DFT results

With r2SCAN+D3(BJ), we obtain for C10H6B2F4N4 [#12] (at 2 GPa) a longest H bond length in the first coordination shell of 1.076 Å and a (V − V_0)/V_0 of -9.433 %.

With r2SCAN+D3(BJ), we obtain for C4H4GaI3N2 [#2] a longest H bond length in the first coordination shell of 1.083 Å.

With HSE06+D3, we obtain for C8H10 [#14] (at 1 GPa) a longest H bond length in the first coordination shell of 1.093 Å and a (V − V_0)/V_0 of -7.821 %.

Calculations on C2H5Cl [#14] (at 2 GPa) with r2SCAN+D3(BJ) yield a longest H bond length in the first coordination shell of 1.089 Å and a (V − V_0)/V_0 of -13.58 %.